Y2LiO3H in Immm, No. 71 by PBEsol+U → calculated smallest direct gap 3.194 eV
KLiTlTaSe4 in I222 by TM (remark: doubtful) → hole mass (harmonic mean over directions) 1.137 m_e
ZnCs2F4 in I4/mmm, No. 139 by DFT-HSE06 → calculated smallest direct gap 7.819 eV
Zn2Pd2MgSr in P-3m1, No. 164 by DFT-r2SCAN (remark: without LO-TO splitting) → top optical phonon 241 cm⁻¹
Al2CaGe2O8 in P-3, No. 147 by SCAN+rVV10 → energy of formation -2.75 eV per atom
InYSSe in R3m, No. 160 by mTASK → mean electron mass 0.60 electron masses
Al2Ca3As4 in C2/c, No. 15 by DFT-HSE06 → lattice constant a 13.00 Å, lattice constant b 10.13 Å, lattice constant c 6.636 Å, density 3.602 g/cm³, mean distance to the nearest neighbour 2.610 Å, β of the conventional cell 90.84 ° [observed: density = 3.71 g/cm³ (X-ray density, X-ray diffraction)]
ordered Sc0.6Al0.4N in R-3m, No. 166 by DFT-r2SCAN → energy of formation -1.81 eV per atom
Sn3PtLa2 in Imm2, No. 44 by BLYP → density of states within about 0.2 eV of the Fermi level 0.519 states/eV per atom
MgSbSe2I in C2/m by DFT (LDA) → energy of formation -0.82 eV per atom
TiHfMoC3 in Imm2 by PET-OMAD-S (machine-learned potential) → volume 10.7 Å³ per atom
Sr2PdPtH8 in C2/m by DFT-HSE06 → lowest optical phonon at the zone centre (negative if imaginary) 60.50 cm⁻¹
ordered WSe0.25S0.75Te in Pm, No. 6 by r2SCAN+rVV10 → hole mass (harmonic mean over directions) 0.760 m_e, highest zone-centre vibration of the computed cell 397.4 cm⁻¹, energy of mixing from WSTe and WSeTe in the R3m structure -0.656 meV/atom
InPS2Se2 in P1, No. 1 by PET-OMAD-S (machine-learned potential) → bulk modulus 19 GPa
PdRh3 in P-6m2 by DFT-PBEsol → energy of formation 0.08 eV per atom
AlCu2Ba in R-3m, No. 166 by PET-MAD-S 1.6 (machine-learned potential) → lowest optical phonon at the zone centre (negative if imaginary) 51.90 cm⁻¹